DFT results

[GFN1-xTB (tight binding)] NbWS3Se in P3m1, no. 156, +2% biaxial strain in the (0001) plane, other dimensions held: average DOS within approximately ±0.2 eV of the Fermi level = 0.775 states/eV per atom, E_strain = 7.673 meV per atom, avg. in-plane stress (+ = tension) = 3.331 GPa
[DFT-PBEsol] Ge6S5Se in P2/m, no. 10: cell volume per atom = 19.4 Å³ per atom
[DFT-PBE] InTe, ultrathin sheet: lowest optical phonon frequency at Γ (imaginary shown as negative) = 32.20 cm-1
[rev-vdW-DF2] WMoSeTe3 in P3m1, -1% biaxial strain in the (0001) plane: cell volume per atom = 23.7 Å³ per atom
[DFT-PBE] hexagonal close-packed Sn: average DOS within approximately ±0.2 eV of the Fermi level = 0.531 states/eV per atom, average band velocity magnitude at EF = 12.28 10⁵ m/s, isotropically averaged Drude plasma energy = 9.947 eV, ħω_p,ab = 9.854 eV, unscreened plasma frequency along c = 10.13 eV, direction-averaged ρλ = 7.046 10⁻¹⁶ Ω m²
[DFT-PBE] Cd3STe2 in I-4m2, no. 119: bulk modulus = 40 GPa
[PET-OMat-S (machine-learned potential)] IrPtSi2 in Pmn21, no. 31 (remark: without LO-TO splitting): maximum zone-center phonon frequency (no LO-TO splitting) = 445 cm-1
[MACE-MPA-0 (machine-learned potential)] MgCd2MnS4 in Pm, no. 6, +5.4% shear strain between [100] and [001]: E_strain = 2.989 meV per atom, tangential stress = 0.735 GPa
[DFT-r2SCAN] Hf2ZrTiO8 in R3m, no. 160, at 8 GPa: directionally averaged hole effective mass (harmonic mean) = 0.744 m_0
[GFN1-xTB (tight binding)] In2Ga4As5Sb in P3m1: cell volume per atom = 25.6 Å³ per atom
[rev-vdW-DF2] SiO2 in P41212, no. 92, at 5 GPa: calculated electronic band gap = 5.62 eV; vs measured: SiO2 (amorphous, fused silica) at ambient pressure: band gap = 8.9 eV
[MACE-MPA-0 (machine-learned potential)] BaSrTi2O6 in P4/mmm, no. 123, +2% uniaxial strain along [110]: E_strain = 3.408 meV per atom, stress along the uniaxial loading direction (positive for tension) = 4.200 GPa